DFT results

r2SCAN+rVV10 predicts that ordered BeGe₀.₅Si₀.₅As₂ (I-4, tetragonal) has a magnetic moment per atom of 0.00 μB/atom. r2SCAN+D4 gives GeTa₂MoO₇(AsO₄)₂ (P2/c, monoclinic) a magnetic moment per atom of 0.00 μB/atom. r2SCAN predicts that Ta₄MoC₅ (I4/m, tetragonal) has a magnetic moment per atom of 0.00 μB/atom. r2SCAN+rVV10 gives monoclinic barium carbonate (P2₁/m, monoclinic) a magnetic moment per atom of 0.00 μB/atom. r2SCAN gives Pd₂Be (I4/mmm, tetragonal) a magnetic moment per atom of 0.00 μB/atom. r2SCAN gives RhIrGe (Pnma, orthorhombic) a magnetic moment per atom of 0.00 μB/atom. r2SCAN gives Y4Mg3Si2 (Amm2) a magnetic moment per atom of 0.00 μB/atom. r2SCAN+rVV10 predicts that MoSi₇Se₈S₈ (P1, triclinic) (remark: the magnetic order is undecided) has a magnetic moment per atom of 0.08 μB/atom. r2SCAN predicts that PrCo2Ga (Pmma) (remark: 4f moments left out; the magnetic order is undecided) has a magnetic moment per atom of 0.90 μB/atom. r2SCAN+U predicts that Ca2MgFe(CO3)4 (P-1) (remark: the magnetic order is undecided) has a magnetic moment per atom of 0.20 μB/atom. r2SCAN predicts that LiBaMgInSe4 (I-4) has a magnetic moment per atom of 0.00 μB/atom. r2SCANh predicts that AgIn₇V₇O₂₈(ClO₄) (P1, triclinic) has a magnetic moment per atom of 0.00 μB/atom.